[TASK] N_O with added H near the a-Al2O3/a-In3GaZn2O8 interface, 0.1 Å into the amorphous In3GaZn2O8 from interface 1 (remark: one site in one model; a metastable level in HSE06; the glass itself may hold the carrier; the passivant doesn't stay bonded at the defect; includes a wider rearrangement of the stack; the same calculation in HSE06 missed its lab check): E(+3/+2) − EV, with EV of amorphous In3GaZn2O8 = 0.07 eV
[TASK] indium on the hafnium site near the interface of a-HfO2 on a-In3GaZn2O8, 5.6 Å into the amorphous HfO2 from interface 2, at a site bonded to 6 O (remark: one site in one model; involves a charge at which the stack's own anions bond to each other; the same calculation in HSE06 missed its lab check): E(+1/-1) − EV, with EV of amorphous In3GaZn2O8 = 0.29 eV